compound & symmetry & case & theory & result \\
\hline
OsO$_{3}$F$_{2}$ & P2$_{1}$/c, no. 14 & - & r2SCAN+rVV10 & one-dimensional r.m.s. amplitude of vibration of osmium atoms at 0 K 0.034 Å; one-dimensional r.m.s. amplitude of vibration of oxygen atoms at 0 K 0.065 Å; one-dimensional r.m.s. amplitude of vibration of fluorine atoms at 0 K 0.064 Å \\
CuAu-ordered AlCuS$_{2}$ & - & p-type transport & HSE06 + spin-orbit coupling & thermopower S with 1e+18 carriers/cm³ at 600 K 682 μV K⁻¹; thermopower S with 1e+19 carriers/cm³ at 600 K 484 μV K⁻¹; thermopower S with 1e+20 carriers/cm³ at 600 K 291 μV K⁻¹; thermopower S with 1e+21 carriers/cm³ at 600 K 139 μV K⁻¹ \\